Calculated properties

An isolated sheet of TaS2 (two layers, parallel, S over S) was studied in r2SCAN, where its mean density of states in a window of roughly ±0.2 eV centred on EF equals 0.729 states/eV per atom.